DFT results

[SevenNet-l3i5 (machine-learned potential)] BiYF6 in Fm-3m (remark: without LO-TO splitting): ω_max(Γ) = 549 cm-1
[PBEsol] A15 Mo3Si in Pm-3n: isotropic shear modulus μ (Hill approximation) = 142.3 GPa, Hill-averaged Young's modulus = 363.2 GPa, elastic stiffness coefficient c11 = 508.0 GPa, elastic stiffness coefficient c12 = 151.8 GPa, elastic stiffness coefficient c44 = 122.4 GPa, ν (Hill average) = 0.276 [experiment: Young's modulus = 294.2 GPa (293 K), C11 = 505 GPa (single crystal, nanoindentation), C44 = 130 GPa (single crystal, nanoindentation)]
[SOGGA11] Bi2O2S in P-3m1, no. 164, biaxial ε_∥ = +2%, (0001) plane (remark: without LO-TO splitting): ω_max(Γ) = 383 cm-1
[LDA] Sn2Te3 in C2/m: density of electronic states g(E) within roughly 0.4 eV on either side of the Fermi level = 0.428 states/eV per atom